{"formula": "Si/Ti-terminated Ti5Si3(0001) with one Si atom 2.6 Å below the surface replaced by Mg", "xc": "r2SCAN+rVV10 on rescaled rev-vdW-DF2 geometries", "remark": "the same calculation in rev-vdW-DF2 missed its lab check on pure metals; the slab may have a lower magnetic state; run without spin, though it may be magnetic; reference state: run without spin, though it may be magnetic", "energy of segregation from the corresponding site 5.1 Å deep to this site (negative if favorable) [eV]": -0.19}
{"formula": "pristine Mo(110)", "case": "C atom (bonded to 3 H and N; one of 2 alike) of intact adsorbed SiH3(NMe2), θ = 0.89 nm⁻²", "xc": "RPBE ΔSCF on r2SCAN+rVV10 geometries", "remark": "not checked against measurements; at best metastable, as a reacted form is lower", "core-level C 1s binding-energy shift (relative to C bonded to 3 H and N in gaseous SiH3(NMe2), after adding the adsorbate-free surface's work function) [eV]": -1.56}
{"formula": "protolytic elimination of H2 from GeH3I + HI to form GeH2I2 in the gas phase", "xc": "CCSD(T)//ωB97X-D3(BJ)", "remark": "the same calculation in ωB97M-V missed its lab check on activation energies; its basis overbinds saddles with such heavy atoms, so the barrier is probably too low", "enthalpy barrier at 298 K with respect to the free reactants on the singlet potential energy surface [kJ mol⁻¹]": 156.6}
{"formula": "aqueous conversion of [Fe(C6H15NO3)(H2O)5]³⁺ (octahedral, sextet, ligand bound by 1 alcohol O, protonated at alcohol O ×2 and amine N) to [Fe(C6H16NO3)(OH)(H2O)4]³⁺ (octahedral, sextet, ligand bound by 1 alcohol OH, protonated at alcohol O ×2, amine N and coordinated alcohol O)", "case": "balanced by liquid water; ligand, in any protonation state: triethanolamine", "xc": "r2SCAN-D4/SMD//B3LYP-D4 with no outer waters", "remark": "not checked against measurements", "change in standard Gibbs free energy at 25 °C [kJ mol⁻¹]": 22.6}
{"formula": "missing O atom near the interface of SiO2 with 4H-SiC(11-20)", "case": "1.2 Å into the amorphous SiO2 from interface 1, total charge 0, reaction: Si-Si + H2 → Si-H + H-Si", "xc": "HSE06 hybrid DFT", "remark": "one path at one site in one model; not checked against measurements", "initial-state energy relative to the isolated neutral site and gas-phase H2 [eV]": 0.06, "ΔETS vs. neutral site + H2(g) [eV]": 1.66, "EFS relative to neutral site + H2(g) [eV]": -0.55}
{"formula": "Pd/α-Al2O3(0001) (single adatom, clean surface)", "xc": "r2SCAN+rVV10", "closest O separation at the diffusion saddle point (lowest-barrier hop) [Å]": 2.16, "vertical distance above the clean surface's outermost atom at the saddle of the minimum-barrier hop [Å]": 1.83, "Bader charge at the saddle point of the lowest-barrier hop [e]": -0.04, "abs(ms) of the adatom from Hirshfeld partitioning, saddle point of the lowest-barrier hop [Bohr magnetons]": 0.00}
{"formula": "reaction IrCp(CO)2* → Ir(cyclo[CCHCHCHCH])(CO)2* + H* on Ir(211) precovered with 5.5 H per nm²", "case": "supercell area of 1.82 nm²", "xc": "harmonic transition-state theory on optB88-vdW//rev-vdW-DF2", "remark": "the same calculation in rev-vdW-DF2 missed its lab check on clean surfaces' barriers; an adsorbate's ring lies on the surface, and has nearly left its metal; may be too fast, as any rise to the separated fragments isn't counted", "log10 of the forward rate constant in s⁻¹ at 200 °C": 7.7, "log10 of the forward rate constant in s⁻¹ at 300 °C": 8.9, "log10 of the forward rate constant in s⁻¹ at 400 °C": 9.7}
{"formula": "transfer of one oxygen atom from HCOOH* to the surface, leaving CHOH*, on Ru(0001) initially covered with 1.3 Cp rings/nm²", "case": "supercell area of 1.59 nm²", "xc": "optB88-vdW//rev-vdW-DF2", "remark": "not checked against measurements; an adsorbed state may be short-lived", "ΔEr (each adsorbed species calculated separately) [eV]": -0.54}